{"compound": "RuPt", "space_group": "P4/mmm", "system": "shear strain of +6.75% between the [100] and [001] directions", "method": "DFT (r2SCAN)", "mean nearest-neighbour distance [Å]": 2.669, "shortest center-to-vertex distance in the Pt coordination polyhedron [Å]": 2.669, "longest Pt–neighbour distance in the first coordination sphere [Å]": 2.800}
{"compound": "Rb₂WOCl₅", "space_group": "I4mm", "system": "+1.5% strain along the [001] axis, no transverse cell relaxation", "method": "DFT (r2SCAN)", "mean nearest-neighbour distance [Å]": 2.502, "shortest center-to-vertex distance in the O coordination polyhedron [Å]": 1.705, "longest O–neighbour distance in the first coordination sphere [Å]": 1.705}
{"compound": "Bi₂O₂S", "space_group": "Pnnm", "system": "+1% strain along the [001] axis, no transverse cell relaxation", "method": "hybrid DFT (HSE06)", "mean nearest-neighbour distance [Å]": 2.345, "shortest center-to-vertex distance in the S coordination polyhedron [Å]": 2.982, "longest S–neighbour distance in the first coordination sphere [Å]": 3.913}
{"compound": "HgGa₂S₂Se₂", "space_group": "C2", "system": "shear strain of +1.5% between the [100] and [010] directions", "method": "DFT (r2SCAN)", "mean nearest-neighbour distance [Å]": 2.368, "shortest center-to-vertex distance in the Se coordination polyhedron [Å]": 2.408, "longest Se–neighbour distance in the first coordination sphere [Å]": 2.659}
{"compound": "TiGaSi", "space_group": "Cmcm", "system": "+2.4% equibiaxial strain in (001), other strain components zero", "method": "DFT (r2SCAN)", "mean nearest-neighbour distance [Å]": 2.570, "shortest center-to-vertex distance in the Ga coordination polyhedron [Å]": 2.600, "longest Ga–neighbour distance in the first coordination sphere [Å]": 3.225}
{"compound": "Mn2GeSe4", "space_group": "Cmmm", "system": "on the lattice of Mn2SnSe4", "method": "DFT (r2SCAN)", "mean nearest-neighbour distance [Å]": 2.632, "mean Ge-site bond distance (CN = 6) [Å]": 2.610}
{"compound": "AuAlO2", "space_group": "P63/mmc", "system": "on the lattice of AuRhO2", "method": "DFT (r2SCAN)", "mean nearest-neighbour distance [Å]": 2.045, "mean Al-site bond distance (CN = 6) [Å]": 2.012}
{"compound": "LaZnCu₄", "space_group": "F-43m", "system": "at the lattice parameters of LaAuCu₄", "method": "DFT (r2SCAN)", "mean nearest-neighbour distance [Å]": 2.673, "mean Zn-site bond distance (CN = 16) [Å]": 3.031}
{"compound": "CrB", "space_group": "Cmcm", "system": "+1.5% shear strain between [001] and [010]", "method": "DFT (r2SCAN)", "mean nearest-neighbour distance [Å]": 1.952, "shortest center-to-vertex distance in the B coordination polyhedron [Å]": 1.762, "longest B–neighbour distance in the first coordination sphere [Å]": 1.778}
{"compound": "BeMn₃Se₄", "space_group": "R3m", "system": "at the lattice parameters of BeZn₃Se₄", "method": "hybrid DFT (HSE06)", "mean nearest-neighbour distance [Å]": 2.364, "mean Mn-site bond distance (CN = 4) [Å]": 2.460}
{"compound": "W3MoRu2", "space_group": "P4/mmm", "system": "on the lattice of Nb3MoRu2", "method": "DFT (r2SCAN)", "mean nearest-neighbour distance [Å]": 2.724, "d_avg (W site to first-shell neighbours) [Å]": 2.897}
{"compound": "L10 IrMn", "space_group": "P4/mmm", "system": "+2.25% strain along the [001] axis, no transverse cell relaxation", "method": "DFT (r2SCAN)", "mean nearest-neighbour distance [Å]": 2.677, "shortest center-to-vertex distance in the Mn coordination polyhedron [Å]": 2.677, "longest Mn–neighbour distance in the first coordination sphere [Å]": 2.762}
{"compound": "Sr₅MgS₆", "space_group": "C2/m", "system": "+2.4% strain along the [010] axis, no transverse cell relaxation", "method": "hybrid DFT (HSE06)", "mean nearest-neighbour distance [Å]": 2.880, "shortest center-to-vertex distance in the Mg coordination polyhedron [Å]": 2.765, "longest Mg–neighbour distance in the first coordination sphere [Å]": 2.864}
{"compound": "Al₃P₂Sb", "space_group": "Cm", "system": "at the lattice parameters of Ga₃P₂Sb", "method": "DFT (r2SCAN)", "mean nearest-neighbour distance [Å]": 2.409, "mean Al-site bond distance (CN = 4) [Å]": 2.464}
{"compound": "Zr₂SnN", "space_group": "R3m", "system": "at the lattice parameters of Ti₂SnN", "method": "DFT (r2SCAN)", "mean nearest-neighbour distance [Å]": 2.337, "mean Zr-site bond distance (CN = 3) [Å]": 2.171}
{"compound": "Sr2YSbO6", "space_group": "C2/m", "system": "on the lattice of Sr2ScSbO6", "method": "hybrid DFT (HSE06)", "mean nearest-neighbour distance [Å]": 2.060, "mean Y-site bond distance (CN = 6) [Å]": 2.162}